SrZrPdTe₃ (P2₁/m), substitutional Sn on the Pd site, substitution level 1/4 by DFT (LDA) (remark: doubtful: it includes the strain energy of another functional's geometry) => substitution energy 1.37 eV
copper(II) oxide (CuO) (P4₂/mmc), substitutional Si on the O site, substitution level 1/16 by SevenNet-0 (machine-learned potential) => substitution energy 2.78 eV
Ca₂Ni₃GaSi₄ (P4̄m2), substitutional Sc on the Ca site, substitution level 1/8 by DFT (PBEsol) => substitution energy -0.64 eV
Ge₈SSe₇ (Cm), substitutional As on the Se site (site 1 of 5), substitution level 1/14 by rVV10 => substitution energy 1.35 eV
gold (Au) (C2/m), Pt substitutional (site 2 of 2), substitution level 1/27 by MACE-MPA-0 (machine-learned potential) => substitution energy 0.13 eV
MnHfAs₂ (P3̄m1), substitutional Sb on the As site (next to 3 Hf and 3 Mn), substitution level 1/16 by PET-OMat-S (machine-learned potential) => substitution energy 0.83 eV
ZrCoNiSn (F4̄3m), substitutional Ir on the Co site, substitution level 1/8 by hybrid DFT (HSE06) => substitution energy -1.36 eV
BaGa₃Al₄ (P4/mmm), substitutional Si on the Ga site (8-fold site), substitution level 1/24 by DFT (r2SCAN) => substitution energy 0.33 eV
MgLa4Zn (P4/mmm), Al substituting for Mg, 1 in 4 by hybrid DFT (HSE06) => substitution energy -0.51 eV
Ba₂Mg₄Sn₃Sb (P4̄m2), substitutional Si on the Sb site, substitution level 1/4 by DFT (PBEsol) => substitution energy 0.97 eV
Ga₃Al₃B₂P₈ (R3m), substitutional As on the P site (site 1 of 8), substitution level 1/24 by DFT (PBEsol) => substitution energy 0.11 eV
Cd₈SSe₃Te₄ (P3m1), substitutional Cl on the Se site (site 2 of 3), substitution level 1/9 by DFT (r2SCAN) => substitution energy 0.44 eV
barium tungstate (BaWO₄) (C2/c), substitutional Zn on the W site, substitution level 1/4 by BLYP (remark: doubtful: it includes the strain energy of another functional's geometry) => substitution energy 11.37 eV
Mg₅YPt (Cmcm), substitutional Ni on the Pt site, substitution level 1/6 by SOGGA11 (remark: doubtful: it includes the strain energy of another functional's geometry) => substitution energy 2.04 eV
Sc₄C₂Bi (R3̄m), substitutional Pb on the Bi site, substitution level 1/4 by DFT (r2SCAN) => substitution energy 0.01 eV
PdSnSe₄ (C2/m), substitutional As on the Se site (next to 2 Pd and 1 Sn), substitution level 1/24 by DFT (r2SCAN) (remark: doubtful: it includes the strain energy of another functional's geometry) => substitution energy 0.89 eV